Simulation summary

CoFe5MnGe (space group P2/m) (P2/m site ordering, fraction of unlike pairs = 32%) was studied in PBEsol, where its volumetric mass density equals 8.600 g/cc, its average nearest-neighbor distance equals 2.410 Å, its lattice parameter a equals 6.907 Å, its lattice parameter b equals 3.987 Å, its c equals 6.926 Å and its ∠(a, c) of the conventional cell equals 109.4 °.
Within r²SCAN, In2Sb2Al3As7 (space group R3m) is found to have a volumetric mass density of 4.646 g/cc, an average nearest-neighbor distance of 2.545 Å, a lattice parameter a of 4.117 Å, a c of 78.79 Å and an average distance from the Sb site to its 4 nearest neighbors of 2.866 Å.
Pt7Co (space group Fm-3m) (AFM, alternating (111) planes) was studied in PBEsol, where its volumetric mass density equals 20.27 g/cc and its average nearest-neighbor distance equals 2.742 Å.
Within PBEsol, Cd2Pb2SSe3 (space group P3m1) is found to have a volumetric mass density of 5.989 g/cc, an average nearest-neighbor distance of 2.704 Å, a lattice parameter a of 4.275 Å, a c of 15.91 Å and an average distance from the Pb site to its 4 nearest neighbors of 2.910 Å.
copper pyrophosphate (space group P21/c) was studied in r²SCAN, where its volumetric mass density equals 4.210 g/cc, its average nearest-neighbor distance equals 1.596 Å, its lattice parameter a equals 4.557 Å, its lattice parameter b equals 9.941 Å, its c equals 5.380 Å and its ∠(a, c) of the conventional cell equals 103.0 °. In the lab, Cu2P2O7 (C2/c) shows a density of 4.15 g/cm³.
CoN (space group Fm-3m) was studied in r²SCAN, where its volumetric mass density equals 7.694 g/cc, its average nearest-neighbor distance equals 1.989 Å, its lattice parameter a equals 3.978 Å and its average distance from the Co site to its 6 nearest neighbors equals 1.989 Å.
Within PBEsol, La2ScAg (space group I4/mmm) is found to have a volumetric mass density of 6.660 g/cc, an average nearest-neighbor distance of 3.140 Å, a lattice parameter a of 5.106 Å, a c of 16.47 Å and an average distance from the Sc site to its 4 nearest neighbors of 2.996 Å.
Within r²SCAN, MgAu3 (space group I4/mmm) is found to have a volumetric mass density of 14.76 g/cc, an average nearest-neighbor distance of 2.896 Å, a lattice parameter a of 4.095 Å, a c of 8.255 Å and an average distance from the Mg site to its 12 nearest neighbors of 2.903 Å.
Within r²SCAN, Nb2La2O7 (space group C2/m) is found to have a volumetric mass density of 4.990 g/cc, an average nearest-neighbor distance of 2.021 Å, a lattice parameter a of 6.922 Å, a lattice parameter b of 10.42 Å, a c of 5.417 Å and a ∠(a, c) of the conventional cell of 101.3 °.
SnGeS3 (space group P-31m) was studied in r²SCAN+rVV10, where its volumetric mass density equals 4.161 g/cc, its average nearest-neighbor distance equals 2.330 Å, its lattice parameter a equals 6.389 Å, its c equals 6.491 Å and its mean first-shell distance at the S site equals 2.220 Å. In experiments on SnGeS3 (monoclinic, P21/c), the density is 3.879 g/cm³ (calculated from X-ray cell).
RhV3Ta2 (space group R-3m) was studied in r²SCAN, where its volumetric mass density equals 11.41 g/cc, its average nearest-neighbor distance equals 2.640 Å, its lattice parameter a equals 4.977 Å, its c equals 12.56 Å and its average distance from the Ta site to its 16 nearest neighbors equals 2.981 Å.
C15 Co2Nb was studied in r²SCAN, where its volumetric mass density equals 9.434 g/cc, its average nearest-neighbor distance equals 2.494 Å, its lattice parameter a equals 6.670 Å and its average distance from the Nb site to its 16 nearest neighbors equals 2.796 Å. Experiment gives it a = 6.758 Å (C15 Cu2Mg type).
CoGa2O6 (space group Pnnm) (spins alternating (001) planes) was studied in r²SCAN, where its volumetric mass density equals 5.308 g/cc and its average nearest-neighbor distance equals 1.853 Å.
C14H24Ge2 (space group C2/m) was studied in HSE06+D3, where its volumetric mass density equals 1.398 g/cc, its average nearest-neighbor distance equals 1.135 Å, its lattice parameter a equals 14.10 Å, its lattice parameter b equals 10.61 Å, its c equals 5.614 Å and its ∠(a, c) of the conventional cell equals 107.3 °.
Within r²SCAN, Al4In2As3P3 (space group P3m1) is found to have a volumetric mass density of 3.883 g/cc, an average nearest-neighbor distance of 2.423 Å, a lattice parameter a of 4.039 Å, a c of 19.83 Å and an average distance from the P site to its 4 nearest neighbors of 2.440 Å.
zinc sulfide (space group Pm-3m) was studied in r²SCAN, where its volumetric mass density equals 5.052 g/cc, its average nearest-neighbor distance equals 2.750 Å, its lattice parameter a equals 3.176 Å and its average distance from the Zn site to its 8 nearest neighbors equals 2.750 Å. In experiments on ZnS (phase not stated), the density is 4.06 g/cm³ (298 K).
Within HSE06, Zn3BeTeS3 (space group Amm2) is found to have a volumetric mass density of 4.343 g/cc, an average nearest-neighbor distance of 2.269 Å, a lattice parameter a of 3.884 Å, a lattice parameter b of 7.701 Å, a c of 10.97 Å and an average distance from the Zn site to its 4 nearest neighbors of 2.407 Å.
CsBaAs (space group P-62m) was studied in PBEsol, where its volumetric mass density equals 5.030 g/cc, its average nearest-neighbor distance equals 3.443 Å, its lattice parameter a equals 8.908 Å, its c equals 4.974 Å and its average distance from the Cs site to its 12 nearest neighbors equals 3.768 Å.
zinc-blende Si0.5Ge0.5 was studied in HSE06, where its volumetric mass density equals 3.922 g/cc and its average nearest-neighbor distance equals 2.401 Å.
Within PBEsol, Pt5Ta3 (space group Cmmm) is found to have a volumetric mass density of 20.08 g/cc, an average nearest-neighbor distance of 2.774 Å, a lattice parameter a of 7.947 Å, a lattice parameter b of 8.063 Å, a c of 3.920 Å and an average distance from the Pt site to its 12 nearest neighbors of 2.811 Å.
Within r²SCAN, TaSrSb2 (space group R-3m) is found to have a volumetric mass density of 7.554 g/cc, an average nearest-neighbor distance of 2.959 Å, a lattice parameter a of 4.123 Å, a c of 22.94 Å and an average distance from the Ta site to its 6 nearest neighbors of 2.855 Å.
NiPd2Sn2Co3 (space group P-4m2) was studied in r²SCAN, where its volumetric mass density equals 9.879 g/cc, its average nearest-neighbor distance equals 2.656 Å, its lattice parameter a equals 4.048 Å, its c equals 7.033 Å and its average distance from the Sn site to its 12 nearest neighbors equals 2.742 Å.
CdAlZr4C2 (space group P-6m2) was studied in r²SCAN, where its volumetric mass density equals 6.129 g/cc, its average nearest-neighbor distance equals 2.504 Å, its lattice parameter a equals 3.325 Å, its c equals 14.95 Å and its average distance from the Al site to its 12 nearest neighbors equals 3.189 Å.
VTaSe4 (space group P2/m) was studied in rev-vdW-DF2, where its volumetric mass density equals 7.195 g/cc, its average nearest-neighbor distance equals 2.533 Å, its lattice parameter a equals 5.959 Å, its lattice parameter b equals 3.435 Å, its c equals 6.177 Å and its ∠(a, c) of the conventional cell equals 90.03 °.